Calculated properties

compound & system & functional & remark & C 1s core ionization energy (relative to the vacuum level of the surface with no adsorbate, calibrated using one experimental peak) [eV] \\
\hline
α-cristobalite SiO$_2$(101) surface with 4.9 single silanol groups per nm² & C atom (in C6H20HfN3O3Sn; bonded to 3 H and N; C-N 1.45 Å; one of 4 alike) of the adsorbed product of the step Sn-O-H* + Hf(NMe2)4 → Sn-O-Hf(NMe2)3* + HNMe2 (earlier: SnCl4 binds at O-H and loses Cl as HCl, then H2O replaces the grafted group's Cl with OH, releasing HCl (three times)), coverage 0.61 per nm² & HSE06 ΔSCF on r2SCAN+rVV10 geometries & its lab check passed, but had no case like this; the product may have lower forms & 291.11 \\